Q: What does r2SCAN with spin–orbit coupling give for TlSc(SO4)2 in C2/m?
A: The spin splitting ΔEVB is 0.00 meV, the k-linear spin-splitting coefficient of the valence band is 0.00 eV Å, the conduction-band spin splitting is 0.00 meV and the CB spin-splitting coefficient α is 0.00 eV Å.